Computed values

LAK on r²SCAN geometries predicts that a Ga atom (bonded to 5 O; 3.04 Å from the defect) at an O vacancy holding two H (charge +2; as one H on metal and a hydroxyl; the missing O was bonded to 3 Ga; nearest metals Ga at 1.6 Å, Ga at 2.6 Å, Ga at 3.0 Å, Ga at 3.3 Å and Ga at 3.3 Å) in non-crystalline Ga-Zn oxide of metal composition Ga:Zn = 5:1 (remark: such values missed their lab check; a learned potential made the glass) has a NQCC C_Q for Ga-71 of -15.5 MHz. DFT (r2SCAN) gives a Ga atom (bonded to 4 O; 3.59 Å from the defect) at an O vacancy (charge +2; the missing O was bonded to 2 Ga and 1 Zn; nearest metals Zn at 1.8 Å, Ga at 2.1 Å, Ga at 2.6 Å, Zn at 3.0 Å and Ga at 3.3 Å) in non-crystalline Ga-Zn oxide of metal composition Ga:Zn = 2:1 (remark: such values missed their lab check; a learned potential made the glass) a NQCC C_Q for Ga-71 of -19.8 MHz and an asymmetry η_Q of the quadrupole coupling tensor of 0.09.